Computed values

elementary step CH₂CHCHCH* + * → CH₂CHCHC* + H* on Ru(101̄1) | rev-vdW-DF2 | C-H distance in the transition state (breaking bond): 1.59 Å | magnitude of the transition state's imaginary frequency (rigid slab): 798 cm-1 | net Bader charge on the adsorbate in the transition state: -0.73 e | zero-point correction to the forward barrier: -0.12 eV
reaction cod* → cyclo[CCH2CH2CHCHCH2CH2CH]* + H* on Ir(111), cod: 1,5-cyclooctadiene | rev-vdW-DF2 | C-H distance in the transition state (breaking bond): 1.46 Å | magnitude of the transition state's imaginary frequency (rigid slab): 562 cm-1 | net Bader charge on the adsorbate in the transition state: -0.24 e | zero-point correction to the forward barrier: -0.14 eV
elementary step CH₃C(O)CC(CH)O* + * → CH₂C(O)CC(CH)O* + H* on Mo(110) | rev-vdW-DF2 | C-H distance in the transition state (breaking bond): 1.51 Å | magnitude of the transition state's imaginary frequency (rigid slab): 1019 cm-1 | net Bader charge on the adsorbate in the transition state: -2.66 e | zero-point correction to the forward barrier: -0.17 eV